Crystal & Symmetry & Case & Functional & Result \\
\hline
FeRuCaP$_{2}$ & No. 119 & selenium substitutional on phosphorus, 1 in 10 & v2-sregTM & mean density of states in a window of roughly ±0.4 eV centred on E$_{F}$ 0.438 states/eV per atom \\
Ga4N3As & Cm & (010) surface, 6.7 Å film & HSE06 & calculated band gap E$_{g}$ 1.95 eV \\